According to r2SCAN meta-GGA, Pt_{Ni} in Nb6NiAu [Pm-3] (1/4 substitution) has an a of 5.159 Å, an average distance from the dopant site to its 12 nearest neighbors of 2.915 Å and a per-atom volume change ΔV/V_0 of 0.661 %.
According to r2SCAN meta-GGA, a neutral Co-on-Zr antisite (next to 8 Co and 6 Zr) in Zr3Co2Zn [P4/mmm] (24-atom cell) has an average displacement of first-nearest-neighbor atoms away from the defect site of -0.007 Å and a largest host-atom relaxation distance of 0.086 Å.
At the DFT (PBEsol) level, the (010) surface of HfNb3C2N2 [Cm] (6.1 Å film) shows a calculated band gap E_g of 0.00 eV.
At the HSE06 hybrid DFT level, Ti3Rh2Pd [P4/mmm] (remark: doubtful: it includes the strain energy of another functional's geometry) shows an E_form of -0.78 eV/atom.
According to r2SCAN meta-GGA, the (100) surface of ThCrS3 [Pnma] (7.1 Å film) (remark: not the ground state) has a total magnetic moment per atom of 0.80 Bohr magnetons per atom.
At the HSE06 hybrid DFT level, Cd3S2Te [P3m1] shows a calculated widest gap in the density of states around E_F of 0.751 eV and a calculated HOMO-LUMO gap of 0.751 eV.
At the r2SCAN meta-GGA level, Ir_{Sc} in thortveitite (Sc2Si2O7) (1/6 substitution) shows an a of 6.512 Å, a lattice constant b of 8.492 Å, a cell parameter along the c axis of 4.680 Å, an average distance from the dopant site to its 6 nearest neighbors of 2.093 Å and a per-atom volume change ΔV/V_0 of -0.615 %.
According to r2SCAN+rVV10, neutral Au_{Sb} in full-Heusler Ba2AuSb (simulation box of 32 atoms) has a calculated HOMO-LUMO gap of 0.000 eV.
At the rMS-RPBEl level, the (100) surface of Hg5S2Te3 [I-4m2] (4.4 Å film) (remark: doubtful: the cells may differ in a second way, such as a distortion that only some of them made, so their differences needn't come from the stated change) shows a calculated direct gap E_g,dir of 0.965 eV.
According to r2SCAN meta-GGA, Cl_{S} (site 3 of 3) in a sheet of ordered PtS1.5Se0.5 (1/18 substitution) has an a of 3.582 Å, a lattice constant b of 6.202 Å, a distance between the outermost atomic planes of 2.834 Å, an average distance from the dopant site to its 3 nearest neighbors of 2.570 Å and a relative variation of the area per atom of 0.237 %.
At the DFT (PBEsol) level, ordered Zr0.5Ti0.5Sb [P2_1] shows a density of states N(E) averaged over approximately E_F ± 0.2 eV of 0.491 states/eV per atom, a Voigt–Reuss–Hill shear modulus of 63.48 GPa, an E_VRH of 160.7 GPa, a ν_VRH of 0.266, a longitudinal sound speed in the polycrystalline material of 5.090 km/s and a polycrystalline transverse sound velocity of 2.874 km/s.
According to vdW-DF-cx, Mg12RhIn3 [P4/mmm] has a density of states N(E) averaged over approximately E_F ± 0.4 eV of 0.431 states/eV per atom.
At the HSE06 hybrid DFT level, the (0001) surface of corundum-type In2O3 [R-3c] (7.3 Å film) shows a calculated direct gap E_g,dir of 3.016 eV. Experimentally, bulk In2O3 (cubic bixbyite, Ia-3) has an optical gap of 3.75 eV.
According to r2SCAN meta-GGA, Sc5FeZn4 [P4/mmm] has a V/N of 17.7 Å^3/atom.
According to r2SCAN+rVV10, neutral V_{Rh} in Rh4Ni [I4/m] (simulation box of 30 atoms) has a density of states N(E) averaged over approximately E_F ± 0.4 eV of 1.491 states/eV per atom.
At the r2SCAN+D3(BJ) level, Hf_{Sn} (site 2 of 2) in SnS2 [R-3m] (1/12 substitution) shows an a of 3.661 Å, a cell parameter along the c axis of 53.59 Å, an average distance from the dopant site to its 6 nearest neighbors of 2.563 Å and a per-atom volume change ΔV/V_0 of 0.042 %.